Calculated properties

formula, symmetry, case, theory, result
CsHS, P21/m, on the lattice of RbHS, r2SCAN meta-GGA, mean NN distance 1.936 Å; average of the 10 shortest interatomic distances from the Cs site 3.377 Å
MnAg2, P4/nmm, in the unit cell of TiAg2, GGA-PBEsol, mean NN distance 2.778 Å; average of the 12 shortest interatomic distances from the Mn site 2.781 Å